Computed values

Q: What does TASK on r²SCAN geometries give for ZnTe (F-43m) with a substitutional lithium concentration of 1.1×10²¹ cm⁻³ (6.25% of the zinc sublattice) (neutral dopants in a periodic supercell, lattice constants fixed at the undoped r2SCAN+rVV10 values, without SOC) (remark: not checked against measurements)?
A: The Fermi velocity relative to that of the undoped band, corrected for supercell zone folding is 0.94, the unfolded spectral weight at the Fermi level is 93 %, the relative Li weight in the band's Fermi-surface states is 0.7 % and the wavefunction weight of the undoped band on the replaced atom at k<sub>F</sub> is 1.1 %.

Q: What does PBEsol on r²SCAN geometries give for an extra Ge atom in amorphous Ni50Zr50 (relaxed from the largest voids, mean over sites) (remark: not checked against measurements; a learned potential made the glass; other atoms move most in some hops)?
A: The solution energy at the saddle point of the lowest-barrier hop, relative to bulk Ge is -0.14 eV.

Task: estimate the DFT-r2SCAN result for one added atom of rhenium in titanium disilicide in No. 70 (occupying a Ti site after displacing its Ti atom).
Answer: partial charge on rhenium from Bader analysis -0.76 e, Re magnetic moment 0 μB, defect relaxation volume 19.5 Å3, d<sub>min</sub>(Re-Si) 2.45 Å and d<sub>min</sub>(Re-Ti) 2.53 Å

Q: What does RPBE//rev-vdW-DF2 give for the reaction Al(dmap)(CH3)* → Al(dmap)* + CH3* on Al/Cu-terminated η2-CuAl(001) (axes b < c < a) (dmap: 1-dimethylamino-2-propoxide) (remark: this method puts whole depositions too far uphill)?
A: The energy of reaction with all species adsorbed separately is -0.14 eV.